DFT results

NV⁻ in diamond with side Si by VASP (PBE) -> spin-Hamiltonian parameter D 3103 MHz, isotropic part of the ¹³C hyperfine tensor at C1 107 MHz, dipolar coupling constant b for ¹³C on site C1 19.8 MHz
neutral VV center in 3C-SiC with Ge at the side site and Sn at the back site under (+1.5, −2, +1)% strain by VASP (PBE) -> spin-Hamiltonian parameter D 1726 MHz, rhombic zero-field splitting parameter E 139 MHz